Computed values

formula; system; theory; remark; result
OH-terminated amorphous InGaZnO₄ (6.9 OH nm⁻²); band of the O-H stretch of weakly hydrogen-bonded OH bonded to two Zn (one mode per cell) at the reacting site before the step O-SiH3* + H2O → O-SiH2(OH)* + H2 (earlier: SiH3(NiPr2) binds at O-H and loses NiPr2 as HNiPr2), cell area 1.2 nm²; PBEsol; "not checked against measurements; one small patch, and a learned potential made the glass; rough, from few k-points"; IR band intensity per simulation cell (sum over both field directions parallel to the surface) 380 km/mol
interstitial O near the interface of amorphous HfO2 on amorphous Al2O3; 0.3 Å into the amorphous Al2O3 from interface 2, bonded to 2 Al + 1 Hf at charge 0, bonded to 2 Al + 1 Hf at charge -2; TASK; "one site in one model; a metastable level in HSE06; includes a wider rearrangement of the stack; the defect moves or rebonds away from this site; not converged with the cell's size; the same calculation in HSE06 missed its lab check"; ε(-1/-2) − E_VBM, a-HfO₂ 0.84 eV
gaseous GeMe3(NH2); name: aminotrimethylgermane; binary-encounter-Bethe (BEB) theory on G0W0 levels//ωB97X-D3(BJ); not checked against measurements; peak position of the electron-impact ionization cross section 70 eV
wurtzite gallium(III) nitride; defect pair of substitutional Cd on the Ga site and substitutional S on the N site, charge +1, spin 1/2, about C1 symmetry, nucleus: Cd with 3 N at 2.10 to 2.21 Å and 1 S at 2.40 Å, part of the defect, 2.21 Å from the atom with the most spin; PBEsol on HSE06 geometries; the isotropic part lacks core polarization; "isotropic part of the hyperfine interaction with cadmium-111 131 MHz; anisotropic ¹¹¹Cd hyperfine coupling constant b (A∥ = a + 2b) -23.1 MHz"